[r2SCAN] ZnNiCaSi (Cmcm, orthorhombic): flat-surface absorptance averaged over the solar spectrum = 32 %, LSPR quality factor −ε′/ε″ (λ = 633 nm) = 0.82, 633 nm reflectivity = 65 %, luminous transmittance in daylight (10 nm film) = 42 %, polarised reflectance contrast ΔR at 633 nm = 26 points, mean interband contribution to Im ε between 800 and 2500 nm = 29.2
[r2SCAN] ordered PdGa0.5Al0.5 (Fm-3m, cubic): flat-surface absorptance averaged over the solar spectrum = 27 %, LSPR quality factor −ε′/ε″ (λ = 633 nm) = 2.33, 633 nm reflectivity = 76 %, luminous transmittance in daylight (10 nm film) = 64 %
[r2SCAN] Al2BaSi2 (I4/mmm, tetragonal): flat-surface absorptance averaged over the solar spectrum = 57 %, LSPR quality factor −ε′/ε″ (λ = 800 nm) = 0.00, 800 nm reflectivity = 36 %, luminous transmittance in daylight (10 nm film) = 25 %, polarised reflectance contrast ΔR at 800 nm = 7 points, intermediate-to-maximum principal plasma frequency ratio = 1
[r2SCAN+rVV10] TlKGe (P4_2/mmc, tetragonal): flat-surface absorptance averaged over the solar spectrum = 32 %, LSPR quality factor −ε′/ε″ (λ = 633 nm) = 3.68, 633 nm reflectivity = 68 %, luminous transmittance in daylight (10 nm film) = 58 %, polarised reflectance contrast ΔR at 633 nm = 72 points
[r2SCAN] ZnSr2SiC6 (P-6m2, hexagonal): flat-surface absorptance averaged over the solar spectrum = 57 %, LSPR quality factor −ε′/ε″ (λ = 800 nm) = 0.00, 800 nm reflectivity = 34 %, luminous transmittance in daylight (10 nm film) = 44 %, polarised reflectance contrast ΔR at 800 nm = 11 points
[r2SCAN+rVV10] Y3Si2C2 (Cmmm): flat-surface absorptance averaged over the solar spectrum = 54 %, LSPR quality factor −ε′/ε″ (λ = 633 nm) = 0.00, 633 nm reflectivity = 43 %, luminous transmittance in daylight (10 nm film) = 35 %, polarised reflectance contrast ΔR at 633 nm = 4 points, mean interband contribution to Im ε between 800 and 2500 nm = 19.5
[r2SCAN+rVV10] Hf2InB2 (P-6m2): flat-surface absorptance averaged over the solar spectrum = 49 %, LSPR quality factor −ε′/ε″ (λ = 633 nm) = 0.00, 633 nm reflectivity = 46 %, polarised reflectance contrast ΔR at 633 nm = 1 points
[r2SCAN] SrNiIn2 (Cmcm): flat-surface absorptance averaged over the solar spectrum = 42 %, LSPR quality factor −ε′/ε″ (λ = 633 nm) = 0.03, 633 nm reflectivity = 47 %, luminous transmittance in daylight (10 nm film) = 31 %, polarised reflectance contrast ΔR at 633 nm = 18 points, intermediate-to-maximum principal plasma frequency ratio = 0.83